Calculated properties

1. Ba2SeBr2 (R-3m): r²SCAN+rVV10 shifted to the HSE06 gap energy at which direct absorption first reaches 1 per micrometre 4.26 eV, calculated onset energy in excess of the band gap E_g 0.20 eV, energy at which direct absorption first reaches 10 per micrometre 4.33 eV, optical absorption coefficient for vertical transitions at a wavelength of 589 nm 0.00 per μm, theoretical maximum power conversion efficiency of a 0.5 μm thick solar cell from direct absorption 0.0 %
2. CsLiO (Cmce): r²SCAN+rVV10 shifted to the HSE06 gap energy at which direct absorption first reaches 1 per micrometre 4.00 eV, calculated onset energy in excess of the band gap E_g 0.20 eV, energy at which direct absorption first reaches 10 per micrometre 4.73 eV, optical absorption coefficient for vertical transitions at a wavelength of 589 nm 0.00 per μm, theoretical maximum power conversion efficiency of a 0.5 μm thick solar cell from direct absorption 0.1 %
3. K4Na2TeO6 (P2_1/c): r²SCAN shifted to the HSE06 gap energy at which direct absorption first reaches 1 per micrometre 4.88 eV, calculated onset energy in excess of the band gap E_g 0.74 eV, energy at which direct absorption first reaches 10 per micrometre 5.39 eV, optical absorption coefficient for vertical transitions at a wavelength of 589 nm 0.00 per μm, theoretical maximum power conversion efficiency of a 0.5 μm thick solar cell from direct absorption 0.0 %
4. C12H14I2N2O8 (P-1): r²SCAN+rVV10 shifted to the HSE06 gap energy at which direct absorption first reaches 1 per micrometre 4.69 eV, calculated onset energy in excess of the band gap E_g 0.07 eV, energy at which direct absorption first reaches 10 per micrometre 4.94 eV, optical absorption coefficient for vertical transitions at a wavelength of 589 nm 0.00 per μm, theoretical maximum power conversion efficiency of a 0.5 μm thick solar cell from direct absorption 0.0 %
5. Rb2PaTaO6 (P4mm): r²SCAN shifted to the HSE06 gap energy at which direct absorption first reaches 1 per micrometre 5.19 eV, calculated onset energy in excess of the band gap E_g 0.35 eV, energy at which direct absorption first reaches 10 per micrometre 5.35 eV, optical absorption coefficient for vertical transitions at a wavelength of 589 nm 0.00 per μm, theoretical maximum power conversion efficiency of a 0.5 μm thick solar cell from direct absorption 0.0 %
6. RbMnP3O9 (Pnma): r²SCAN+U shifted to the HSE06 gap energy at which direct absorption first reaches 1 per micrometre 6.55 eV, calculated onset energy in excess of the band gap E_g 1.14 eV, energy at which direct absorption first reaches 10 per micrometre 8.46 eV, optical absorption coefficient for vertical transitions at a wavelength of 589 nm 0.00 per μm, theoretical maximum power conversion efficiency of a 0.5 μm thick solar cell from direct absorption 0.0 %
7. KNaTcBr6 (P-31c): r²SCAN+rVV10 shifted to the HSE06 gap energy at which direct absorption first reaches 1 per micrometre 2.95 eV, calculated onset energy in excess of the band gap E_g 0.05 eV, energy at which direct absorption first reaches 10 per micrometre 3.07 eV, optical absorption coefficient for vertical transitions at a wavelength of 589 nm 0.00 per μm, theoretical maximum power conversion efficiency of a 0.5 μm thick solar cell from direct absorption 5.1 %
8. BrCl (Cmcm): r²SCAN+rVV10 shifted to the HSE06 gap energy at which direct absorption first reaches 1 per micrometre 3.29 eV, calculated onset energy in excess of the band gap E_g 0.34 eV, energy at which direct absorption first reaches 10 per micrometre 3.77 eV, optical absorption coefficient for vertical transitions at a wavelength of 589 nm 0.00 per μm, theoretical maximum power conversion efficiency of a 0.5 μm thick solar cell from direct absorption 2.2 %
9. NbAsPCl13 (Cmc2_1): r²SCAN+rVV10 shifted to the HSE06 gap energy at which direct absorption first reaches 1 per micrometre 3.37 eV, calculated onset energy in excess of the band gap E_g 0.03 eV, energy at which direct absorption first reaches 10 per micrometre 3.46 eV, optical absorption coefficient for vertical transitions at a wavelength of 589 nm 0.00 per μm, theoretical maximum power conversion efficiency of a 0.5 μm thick solar cell from direct absorption 1.8 %
10. ZnCoF5 (P-1): r²SCAN+U shifted to the HSE06 gap energy at which direct absorption first reaches 1 per micrometre 4.17 eV, calculated onset energy in excess of the band gap E_g 0.48 eV, energy at which direct absorption first reaches 10 per micrometre 4.83 eV, optical absorption coefficient for vertical transitions at a wavelength of 589 nm 0.00 per μm, theoretical maximum power conversion efficiency of a 0.5 μm thick solar cell from direct absorption 0.0 %
11. ordered NaI0.2Cl0.8 (I4/m): r²SCAN+rVV10 shifted to the HSE06 gap energy at which direct absorption first reaches 1 per micrometre 5.76 eV, calculated onset energy in excess of the band gap E_g 0.05 eV, energy at which direct absorption first reaches 10 per micrometre 6.77 eV, optical absorption coefficient for vertical transitions at a wavelength of 589 nm 0.00 per μm, theoretical maximum power conversion efficiency of a 0.5 μm thick solar cell from direct absorption 0.0 %
12. C4H5AgN4O3 (P21): r²SCAN+rVV10 shifted to the HSE06 gap energy at which direct absorption first reaches 1 per micrometre 3.52 eV, calculated onset energy in excess of the band gap E_g 0.21 eV, energy at which direct absorption first reaches 10 per micrometre 3.94 eV, optical absorption coefficient for vertical transitions at a wavelength of 589 nm 0.00 per μm, theoretical maximum power conversion efficiency of a 0.5 μm thick solar cell from direct absorption 1.0 %
13. KSr2IO6 (P21/c): r²SCAN shifted to the HSE06 gap energy at which direct absorption first reaches 1 per micrometre 5.33 eV, calculated onset energy in excess of the band gap E_g 0.65 eV, energy at which direct absorption first reaches 10 per micrometre 6.10 eV, optical absorption coefficient for vertical transitions at a wavelength of 589 nm 0.00 per μm, theoretical maximum power conversion efficiency of a 0.5 μm thick solar cell from direct absorption 0.0 %
14. C12H12BIN8Pb (P-1): r²SCAN shifted to the HSE06 gap + spin-orbit coupling energy at which direct absorption first reaches 1 per micrometre 4.10 eV, calculated onset energy in excess of the band gap E_g 0.05 eV, energy at which direct absorption first reaches 10 per micrometre 4.32 eV, optical absorption coefficient for vertical transitions at a wavelength of 589 nm 0.00 per μm, theoretical maximum power conversion efficiency of a 0.5 μm thick solar cell from direct absorption 0.0 %
15. In2TiF8 (C2/m): r²SCAN+U+rVV10 shifted to the HSE06 gap energy at which direct absorption first reaches 1 per micrometre 3.11 eV, calculated onset energy in excess of the band gap E_g 0.14 eV, energy at which direct absorption first reaches 10 per micrometre 3.74 eV, optical absorption coefficient for vertical transitions at a wavelength of 589 nm 0.00 per μm, theoretical maximum power conversion efficiency of a 0.5 μm thick solar cell from direct absorption 3.2 %
16. Hg3GeTe2F6 (C2/m): r²SCAN+rVV10 shifted to the HSE06 gap energy at which direct absorption first reaches 1 per micrometre 3.36 eV, calculated onset energy in excess of the band gap E_g 0.25 eV, energy at which direct absorption first reaches 10 per micrometre 3.48 eV, optical absorption coefficient for vertical transitions at a wavelength of 589 nm 0.00 per μm, theoretical maximum power conversion efficiency of a 0.5 μm thick solar cell from direct absorption 1.7 %
17. Na2Co(SeO4)2 (P-1): r²SCAN+U shifted to the HSE06 gap energy at which direct absorption first reaches 1 per micrometre 5.53 eV, calculated onset energy in excess of the band gap E_g 1.05 eV, energy at which direct absorption first reaches 10 per micrometre 5.69 eV, optical absorption coefficient for vertical transitions at a wavelength of 589 nm 0.00 per μm, theoretical maximum power conversion efficiency of a 0.5 μm thick solar cell from direct absorption 0.0 %
18. EuBr2 (P4/n): r²SCAN+rVV10 shifted to the HSE06 gap energy at which direct absorption first reaches 1 per micrometre 3.51 eV, calculated onset energy in excess of the band gap E_g 0.18 eV, energy at which direct absorption first reaches 10 per micrometre 4.06 eV, optical absorption coefficient for vertical transitions at a wavelength of 589 nm 0.00 per μm, theoretical maximum power conversion efficiency of a 0.5 μm thick solar cell from direct absorption 1.4 %
19. GeVF4 (Pmn21): r²SCAN+U shifted to the HSE06 gap energy at which direct absorption first reaches 1 per micrometre 3.38 eV, calculated onset energy in excess of the band gap E_g 0.27 eV, energy at which direct absorption first reaches 10 per micrometre 5.76 eV, optical absorption coefficient for vertical transitions at a wavelength of 589 nm 0.00 per μm, theoretical maximum power conversion efficiency of a 0.5 μm thick solar cell from direct absorption 1.9 %
20. BaPb2IF5 (P4/nmm): r²SCAN shifted to the HSE06 gap energy at which direct absorption first reaches 1 per micrometre 4.20 eV, calculated onset energy in excess of the band gap E_g 0.33 eV, energy at which direct absorption first reaches 10 per micrometre 4.52 eV, optical absorption coefficient for vertical transitions at a wavelength of 589 nm 0.00 per μm, theoretical maximum power conversion efficiency of a 0.5 μm thick solar cell from direct absorption 0.0 %
21. Ca2ScTaO6 (P2_1/m): r²SCAN shifted to the HSE06 gap energy at which direct absorption first reaches 1 per micrometre 5.12 eV, calculated onset energy in excess of the band gap E_g 0.11 eV, energy at which direct absorption first reaches 10 per micrometre 5.58 eV, optical absorption coefficient for vertical transitions at a wavelength of 589 nm 0.00 per μm, theoretical maximum power conversion efficiency of a 0.5 μm thick solar cell from direct absorption 0.0 %
22. Cs2Cu2HfSe4 (C222): r²SCAN+rVV10 shifted to the HSE06 gap energy at which direct absorption first reaches 1 per micrometre 3.05 eV, calculated onset energy in excess of the band gap E_g 0.36 eV, energy at which direct absorption first reaches 10 per micrometre 3.81 eV, optical absorption coefficient for vertical transitions at a wavelength of 589 nm 0.00 per μm, theoretical maximum power conversion efficiency of a 0.5 μm thick solar cell from direct absorption 3.5 %
23. BaMnF6 (R-3): r²SCAN+U shifted to the HSE06 gap energy at which direct absorption first reaches 1 per micrometre 5.67 eV, calculated onset energy in excess of the band gap E_g 0.13 eV, energy at which direct absorption first reaches 10 per micrometre 6.32 eV, optical absorption coefficient for vertical transitions at a wavelength of 589 nm 0.00 per μm, theoretical maximum power conversion efficiency of a 0.5 μm thick solar cell from direct absorption 0.0 %
24. ordered K0.5Na0.5AlBr4 (R-3): r²SCAN+rVV10 shifted to the HSE06 gap energy at which direct absorption first reaches 1 per micrometre 5.61 eV, calculated onset energy in excess of the band gap E_g 0.10 eV, energy at which direct absorption first reaches 10 per micrometre 6.41 eV, optical absorption coefficient for vertical transitions at a wavelength of 589 nm 0.00 per μm, theoretical maximum power conversion efficiency of a 0.5 μm thick solar cell from direct absorption 0.0 %
25. Cs3AgS2 (R-3c): r²SCAN+rVV10 shifted to the HSE06 gap energy at which direct absorption first reaches 1 per micrometre 3.78 eV, calculated onset energy in excess of the band gap E_g 0.67 eV, energy at which direct absorption first reaches 10 per micrometre 4.06 eV, optical absorption coefficient for vertical transitions at a wavelength of 589 nm 0.00 per μm, theoretical maximum power conversion efficiency of a 0.5 μm thick solar cell from direct absorption 0.6 %
26. BaEuI2F2 (P4mm): r²SCAN+rVV10 shifted to the HSE06 gap energy at which direct absorption first reaches 1 per micrometre 3.73 eV, calculated onset energy in excess of the band gap E_g 0.35 eV, energy at which direct absorption first reaches 10 per micrometre 4.77 eV, optical absorption coefficient for vertical transitions at a wavelength of 589 nm 0.00 per μm, theoretical maximum power conversion efficiency of a 0.5 μm thick solar cell from direct absorption 0.8 %
27. MgCo2V2O8 (C2/m): r²SCAN+U shifted to the HSE06 gap energy at which direct absorption first reaches 1 per micrometre 3.74 eV, calculated onset energy in excess of the band gap E_g 0.07 eV, energy at which direct absorption first reaches 10 per micrometre 3.86 eV, optical absorption coefficient for vertical transitions at a wavelength of 589 nm 0.00 per μm, theoretical maximum power conversion efficiency of a 0.5 μm thick solar cell from direct absorption 0.4 %
28. Sr2MnO3F (P4/nmm): r²SCAN+U shifted to the HSE06 gap energy at which direct absorption first reaches 1 per micrometre 3.55 eV, calculated onset energy in excess of the band gap E_g 0.76 eV, energy at which direct absorption first reaches 10 per micrometre 4.25 eV, optical absorption coefficient for vertical transitions at a wavelength of 589 nm 0.00 per μm, theoretical maximum power conversion efficiency of a 0.5 μm thick solar cell from direct absorption 1.3 %
29. C7H16N2O4 (P2_1): r²SCAN+rVV10 shifted to the HSE06 gap energy at which direct absorption first reaches 1 per micrometre 6.94 eV, calculated onset energy in excess of the band gap E_g 0.65 eV, energy at which direct absorption first reaches 10 per micrometre 7.70 eV, optical absorption coefficient for vertical transitions at a wavelength of 589 nm 0.00 per μm, theoretical maximum power conversion efficiency of a 0.5 μm thick solar cell from direct absorption 0.0 %
30. K3In(AsO4)2 (C2/m): r²SCAN shifted to the HSE06 gap energy at which direct absorption first reaches 1 per micrometre 5.23 eV, calculated onset energy in excess of the band gap E_g 0.60 eV, energy at which direct absorption first reaches 10 per micrometre 5.97 eV, optical absorption coefficient for vertical transitions at a wavelength of 589 nm 0.00 per μm, theoretical maximum power conversion efficiency of a 0.5 μm thick solar cell from direct absorption 0.0 %
31. Cs2K3NpO6 (C2/m): r²SCAN shifted to the HSE06 gap + spin-orbit coupling energy at which direct absorption first reaches 1 per micrometre 3.42 eV, calculated onset energy in excess of the band gap E_g 0.45 eV, energy at which direct absorption first reaches 10 per micrometre 4.61 eV, optical absorption coefficient for vertical transitions at a wavelength of 589 nm 0.00 per μm, theoretical maximum power conversion efficiency of a 0.5 μm thick solar cell from direct absorption 2.0 %
32. BaNpTiO6 (P-31c): r²SCAN shifted to the HSE06 gap energy at which direct absorption first reaches 1 per micrometre 3.81 eV, calculated onset energy in excess of the band gap E_g 0.30 eV, energy at which direct absorption first reaches 10 per micrometre 4.77 eV, optical absorption coefficient for vertical transitions at a wavelength of 589 nm 0.00 per μm, theoretical maximum power conversion efficiency of a 0.5 μm thick solar cell from direct absorption 0.2 %